Computed values

[MACE-MPA-0 (machine-learned potential)] orthorhombic Pd7CuP2 (Fmmm, orthorhombic), gold-for-palladium substitution (12-fold site), 1 out of 21: energy of substitution = 0.11 eV
[DFT (PBEsol)] IrCo3Ni (R3m), (11-20) surface, 6.4 Å film: electronic density of states near the Fermi level (within about 0.2 eV) = 1.321 states/eV per atom, spin polarization ratio near the Fermi energy = -38.33 %, highest spin magnetic moment among all atomic sites = 1.910 μ_B
[DFT (PBEsol)] trigonal CaYNi2As2 (P-3m1, trigonal): ΔEf = -0.99 eV/atom
[r2SCAN meta-GGA] (101)-oriented tetragonal LaZnPO surface (P4/nmm, tetragonal), 7.3 Å thin film: surface energy per unit area = 0.87 J m-2
[PET-OMAD-S (machine-learned potential)] monoclinic Al3GaP2Sb2 (Pm, monoclinic): bulk modulus K = 62 GPa
[N12] alpha-V2O5 (Pmmn, orthorhombic), lithium-for-vanadium substitution, 1 out of 8: total spin moment per cell = 2 μ_B, highest spin magnetic moment among all atomic sites = 0.909 μ_B
[HSE06 hybrid DFT] (11-20)-oriented trigonal Ni2AuInSb surface (P3m1, trigonal), 6.3 Å thin film: workfunction = 4.59 eV
[r2SCAN meta-GGA] trigonal LaY2Ga6 (P-31m, trigonal), neutral gallium vacancy, 27-atom supercell, referenced to the pure elements: defect formation enthalpy ΔHf = 2.13 eV
[r²SCAN-L] monoclinic Ni3Sn2 (C2/m, monoclinic), aluminum-for-tin substitution (6-fold site), 1 out of 12: electronic density of states near the Fermi level (within about 0.4 eV) = 0.549 states/eV per atom
[r2SCAN meta-GGA] monoclinic Ti6As2O (C2/m, monoclinic): electronic density of states near the Fermi level (within about 0.4 eV) = 0.668 states/eV per atom
[r²SCAN+D3(BJ)] trigonal TeP2O6F2 (P-3, trigonal) (remark: doubtful: two programs disagree under rev-vdW-DF2): harmonic mean of the directional hole effective masses = 2.870 mₑ
[DFT (PBEsol)] Ti2MoAl (P4/mmm), (110) surface, 13.7 Å film: workfunction = 4.61 eV
[r2SCAN meta-GGA] tetragonal Cs2RhF4Cl2 (I4/mmm, tetragonal), neutral chlorine interstitial, calculated in a cell of 36 atoms: largest displacement of a host atom = 1.702 Å
[PET-OMat-S (machine-learned potential)] monoclinic Ba5SrPd4Cd4 (C2/m, monoclinic): V/N = 33.0 Å³/atom
[r2SCAN meta-GGA] orthorhombic BaHfSe3 (Cmcm, orthorhombic): V/N = 29.7 Å³/atom
[HSE06 hybrid DFT] (11-20)-oriented rhombohedral ordered In0.5Ga0.5O surface (R-3m, rhombohedral), 7.5 Å thin film: workfunction = 3.97 eV